Computed values

At the level of a mean-field microkinetic model on RPBE//rev-vdW-DF2 (worse than guessing on published processes), thermal ALD of TiSi2 on Si-terminated C49-TiSi2(021) (axes a < c < b) from Ti(CH3)2Cp2, then Si3H8 (doses: 10 Pa for 2 s then 100 Pa for 10 s, with 5 s purges) (remark: this model missed its lab check; the model has no sink for the precursor's carbon, so any that stays limits growth; no growth of TiSi2; that may be false, as this functional puts deposition too far uphill) shows a net growth per cycle of silicon at a deposition temperature of 100 °C of 0.00 atoms/nm², a net growth per cycle of titanium at a deposition temperature of 100 °C of 0.00 atoms/nm², a net growth per cycle of silicon at a deposition temperature of 200 °C of 0.00 atoms/nm², a net growth per cycle of titanium at a deposition temperature of 200 °C of 0.00 atoms/nm², a net growth per cycle of silicon at a deposition temperature of 300 °C of 0.00 atoms/nm² and a net growth per cycle of titanium at a deposition temperature of 300 °C of 0.00 atoms/nm².